First-principles data

| crystal | space group | case | functional | remark | result |
|---|---|---|---|---|---|
| Si2(ads) on Mo(321) | - | - | rev-vdW-DF2 | this method missed its lab check; an adsorbate's atoms are at most weakly bonded to each other | formation energy (against SiH4(g) and H2(g)) -3.45 eV |
| titanium-doped tetragonal-phase ZrO2 (P42/nmc), doping level 12.5% of cation sites | - | fully relaxed Zr28Ti4O64 supercell, one special quasi-random structure | r2SCAN+rVV10 | - | effective coordination number of Ti 4.7; mean bond length of Ti 1.914 Å; effective coordination number of Zr 6.4; mean bond length of Zr 2.138 Å; effective coordination number of O 3.0; mean bond length of O 2.102 Å |
| cubic elemental silver | Fm-3m | substitutional tungsten impurity (W_Ag) | r²SCAN | it's magnetic in only some functionals | relaxation volume (216-site supercell) -0.1 Å³; distance from the defect atom to the nearest Ag atom 2.89 Å; Bader charge of the W defect atom 0.59 e; local magnetic moment of the W defect atom along the cell's 2.20 μB |
| van der Waals stack of 5 WS2 monolayers in AbA-BcB-AbA-CaC-AcA registry | - | stacking listed bottom to top, anions in uppercase | r2SCAN+rVV10 | not checked against measurements | mean electrostatic potential at layer 2's atoms minus layer 1's (from the bottom) -46.1 mV; electron transfer upward from layer 1 to layer 2 1.66 ×10¹² cm⁻²; mean electrostatic potential at layer 3's atoms minus layer 2's (from the bottom) 55.1 mV; electron transfer upward from layer 2 to layer 3 -1.72 ×10¹² cm⁻²; mean electrostatic potential at layer 4's atoms minus layer 3's (from the bottom) 54.5 mV; electron transfer upward from layer 3 to layer 4 -1.68 ×10¹² cm⁻² |
| amorphous Ga-Zn oxide (Ga:Zn = 1:5) | - | Zn atom (bonded to 4 O; 3.83 Å from the defect) at interstitial H (charge -1; as H on metal; nearest metals Zn at 1.6 Å, Zn at 1.7 Å, Zn at 2.2 Å, Zn at 2.8 Å and Zn at 3.2 Å) | LAK on r2SCAN geometries | such values missed their lab check; a learned potential made the glass; usually not the lowest form at this charge; includes a lasting rearrangement of the glass; the sign means little, as η is near 1 | quadrupole coupling C_Q of ⁶⁷Zn 18.3 MHz |
| the reaction SiCl2OC(CH3)(CHC(CH3)(O))* → acac* + SiCl2* on Si-terminated PtSi(011) (axes b < a < c) | - | acac: acetylacetonate | harmonic transition-state theory on RPBE//rev-vdW-DF2 | the barrier may be far too high, as the path may not begin at the reactant's lowest pose | log10 of the forward rate constant in s⁻¹ (200 °C) -2.6; log10 of the forward rate constant in s⁻¹ (300 °C) 0.4; log10 of the forward rate constant in s⁻¹ (400 °C) 2.5; log10 of the backward rate constant in s⁻¹ (300 °C, per site at unit coverages) 4.3 |
| In-Ga-Zn oxide (amorphous, 1:3:6 metal atomic ratio) | - | Zn atom (bonded to 4 O; 3.79 Å from the defect) at an O vacancy (charge 0; the missing O was bonded to 1 Ga and 2 Zn; nearest metals Ga at 1.5 Å, Zn at 1.6 Å, Zn at 2.6 Å, Ga at 2.9 Å and Zn at 3.7 Å) | LAK on r2SCAN geometries | such values missed their lab check; a learned potential made the glass; includes a lasting rearrangement of the glass; the sign means little, as η is near 1 | quadrupole coupling C_Q of ⁶⁷Zn 39.3 MHz |
| diamond cubic silicon | - | substitutional yttrium impurity (Y_Si), charge 0, spin 1/2, about C1 symmetry, nucleus: Si with 4 Si at 2.36 to 2.37 Å, 3.07 Å from the atom with the most spin, mean of 2 alike | HSE | sensitive to the k-mesh; the isotropic part lacks core polarization | isotropic ²⁹Si hyperfine coupling a -32.4 MHz; axial ²⁹Si hyperfine coupling b (A∥ = a + 2b) -1.65 MHz |
| Hacac on Rh(211) | - | Hacac: acetylacetone (enol) | detailed balance with unit sticking on optB88-vdW//rev-vdW-DF2 | the same calculation in rev-vdW-DF2 missed its lab check on binding energies | log10 of the desorption rate constant in s⁻¹ (200 °C) -2.6; log10 of the desorption rate constant in s⁻¹ (300 °C) 1.1; log10 of the desorption rate constant in s⁻¹ (400 °C) 3.6 |
| gaseous Ta(NtBu)(NMe2)⁻ | - | doublet, anion of: (tert-butylimido)(dimethylamido)tantalum | ωB97X-D3(BJ) | - | zero-point energy 5.621 eV |
| N vacancy with added F near the interface of Al2O3 on GaN(0001) | - | 1.5 Å deep in GaN, interface 1, Ga-face (0001) GaN/Al2O3 | HSE | one site in one model; the defect moves or rebonds away from this site; includes a wider rearrangement of the stack; not checked against measurements | passivation reaction energy (negative if exothermic) exchanging atoms with F2 molecules (Fermi level at mid-gap of GaN) -3.05 eV; passivation reaction energy (negative if exothermic) from HF, releasing 1/2 H2 (Fermi level at mid-gap of GaN) -0.14 eV |
| O interstitial in a W(110)/monoclinic HfO2(010)/W(110) stack | - | 1.6 Å from the outermost atomic plane of the electrode at interface 2, 9.4×10¹³ cm⁻² | HSE | one site in one model | number of Bader electrons that the electrode gains from the defect -0.96; Bader charge of the O atom -1.34 e |
| Si27C18O45H54 model of organosilicate glass (SiCOH) with a methyl-to-silicon ratio of 2:3 | - | reaction Si-CH3 + HBr → Si-Br + CH4 of one molecule with one Si-CH3 bond, one representative site, d(Si–C) = 1.84 Å, attacked Si bound to 3 O + 1 C, leaving C to 3 H + 1 Si, ∠Si–C–X = 110°, 112°, 112° | r2SCAN+rVV10 | the glass is a bond-switching model | computed gap of the cell at Γ (before the molecule comes) 6.23 eV; computed gap of the cell at Γ (with the molecule beside it, before it reacts) 5.50 eV; computed gap of the cell at Γ (at the transition state) 4.42 eV; computed gap of the cell at Γ (in the product) 6.08 eV |
| Si4O5N2 on Si(001) | - | Si atom (bonded to 3 Si at 2.35 to 2.45 Å; 2.4 Å from the defect's centre; 3.3 Å into the Si from the interface) at a Si vacancy (charge -1; spin moment 1 μB; 1.8 Å into the Si from the interface) in a stack | PBEsol ΔSCF on HSE06 geometries | atoms' shifts narrowly missed their lab check; one small model of the interface; the frozen core made Si's shifts 12% too large in test molecules | initial-state part of the Si 2p shift (relative to the same atom without the defect) -0.84 eV; final-state (screening) part of the Si 2p shift (relative to the same atom without the defect) -0.29 eV |
| the gas-phase reaction Al(EtCp)Cl2 → Al(EtCp)Cl + Cl | - | - | optB88-vdW//PBE0-D3(BJ) | not checked against measurements | reaction enthalpy at 298 K 451.0 kJ/mol |
| NO on a-Al2O3 with 7.2 F per nm² | - | adsorbed without dissociation, 0.90/nm² | RPBE-D3//r2SCAN+rVV10 | not checked against measurements; one small patch, and a learned potential made the glass; the surface is metastable, as it has a lower form | adsorption energy (negative if bound) -0.43 eV |
| Cu | Fm-3m | Al-O pair (Al on Cu's site and interstitial O), 108-site supercell, 4.05 Å apart, sharing 1 host neighbour, O beside 6 Cu | r²SCAN | not checked against measurements | binding energy (positive if they attract) 0.024 eV |
| reaction IrOBr2(g) + e⁻ → IrOBr⁺(g) + Br⁻(g) + e⁻ | - | - | B2GP-PLYP-D3(BJ)//ωB97X-D3(BJ) | not checked against measurements; spin-contaminated | thermochemical threshold energy at 0 K 9.28 eV |
| h-TiAl2 | - | after r2SCAN structural relaxation, unit cell with a < c < b | PBEsol + Boltzmann transport with a constant mean free path | the same calculation in r2SCAN missed its lab check | apparent carrier density from the size of the mean Hall coefficient at 295 K 5.50 ×10²² cm⁻³; Hall mobility at 295 K per nm of mean free path 0.607 cm²/(V s) |
| a-HfO2 (6.7 OH/nm²) | - | reaction [C2H3O2]* + HfCp2Cl2 → Cl* + [C2H3O2]Hf(C5H5)2Cl* (HfCp2Cl2 = dichlorobis(cyclopentadienyl)hafnium) at a full inhibitor layer of acetic acid (bound by AcOH + OH* → C2H3O2* + H2O; 6.7 per nm²), less one molecule per cell,, 1.19 nm² supercell | ωB97M-V//r2SCAN+rVV10 | not checked against measurements; an unconfirmed saddle; one patch of a glass that a learned potential made | transition-state energy (relative to the separated reactants) 0.33 eV; activation barrier (from the adsorbed state) 1.21 eV |
| gas-phase ligand exchange between ScBr3 and AlI3 to form ScBr2I and AlBrI2 | - | - | collision-limit rate theory on PW6B95-D3(BJ)//ωB97X-D3(BJ) | not checked against measurements; no saddle was found, and the real rate may be far lower; the pair may be trapped as a complex | log10 of an upper bound on the rate constant in cm³ molecule⁻¹ s⁻¹ (100 °C, high-pressure limit) -9.9; log10 of an upper bound on the rate constant in cm³ molecule⁻¹ s⁻¹ (200 °C, high-pressure limit) -9.8; log10 of an upper bound on the rate constant in cm³ molecule⁻¹ s⁻¹ (300 °C, high-pressure limit) -9.8; log10 of an upper bound on the rate constant in cm³ molecule⁻¹ s⁻¹ (400 °C, high-pressure limit) -9.7 |
| orthorhombic tantalum(V) nitride | - | yttrium incorporated on the tantalum sublattice (Y_Ta), at the 4c position, 6 × N at ⟨d⟩ = 2.08 Å | r²SCAN | this charge state isn't settled | distance from the Y atom to its nearest neighbour, N (charge +1) 2.27 Å; displacement of the Y atom from the lattice site (charge +1) 0.24 Å |
| SiC (polytype 4H, P63mc) with 7.6×10²⁰ cm⁻³ of Al impurities at 1.56% occupancy of the Si sublattice | - | dopants: neutral and periodic, site: hexagonal, neighbors: 4 C, lattice: undoped r2SCAN, site symmetry: 3m, SOC: off | HSE06 on r2SCAN geometries | not checked against measurements; another form is close in energy, and other methods may prefer it | shift of the valence band edge on doping (aligned at the host's cores) 0.110 eV; spectral weight kept by the valence band edge 91 %; share of the valence band edge on Al 1.6 %; shift of the conduction band edge on doping (aligned at the host's cores) 0.041 eV; spectral weight kept by the conduction band edge 100 %; share of the conduction band edge on Al 0.5 % |
| N vacancy close to the Si(001)/Si3N4 interface | - | within a-Si3N4, 4.3 Å beyond interface 2, first shell of 3 Si | r²SCAN | one site in one model; the same calculation in HSE06 missed its lab check | effective correlation energy U (charge 0) 0.90 eV |